Simulation summary

formula; symmetry; case; method; result
TiVMo2O10; P4; -; PBE0; "theoretical energy gap between occupied and unoccupied states 3.366 eV; largest atomic spin magnetic moment 1.005 μ_B"
GeSi₅; P2, monoclinic; neutral missing Si atom (v_Si) (site 5 of 5), 48-atom supercell; PBEsol; theoretical energy gap between occupied and unoccupied states 0.000 eV
In₃Ga₃Al₂Sb₈; Cm, monoclinic; Pb substitutional on Ga (Pb_Ga) (site 1 of 3), 1 in every 9 substituted; optB86b-vdW; theoretical energy gap between occupied and unoccupied states 0.000 eV
In4NP3; Pmm2; S substituting for N, 1 in 4; r²SCAN+D3(BJ)-ATM; theoretical energy gap between occupied and unoccupied states 0.000 eV
Pb₄SnS₄Se; C2, monoclinic; Al substitutional on Sn (Al_Sn), 1 in every 5 substituted; HSE06; theoretical energy gap between occupied and unoccupied states 0.000 eV
Hg₄Zn₂Se₃Te₃; Pm, monoclinic; As substitutional on Te (As_Te) (next to 4 Hg), 1 in every 6 substituted; HSE06; theoretical energy gap between occupied and unoccupied states 0.000 eV
In6GaSb7; P1; neutral O interstitial, 28-atom cell; PBEsol; theoretical energy gap between occupied and unoccupied states 0.000 eV
Na₆S₂O₉; I4/mmm, tetragonal; neutral missing S atom (v_S), 34-atom supercell; MS-B86bl; theoretical energy gap between occupied and unoccupied states 1.024 eV